Computed values

Calculations on trigonal YLuAl₂O₆ in P3̄m1 with revPBE yield a hole mass (harmonic mean over directions) of 1.284 m_e.

With PBEsol, we obtain for monoclinic ZrMoO₅ in Pm (-1% (010) biaxial strain) a hole mass (harmonic mean over directions) of 1.881 m_e, an energy relative to the unstrained cell of 3.262 meV/atom and a mean in-plane stress, positive in tension of -3.536 GPa.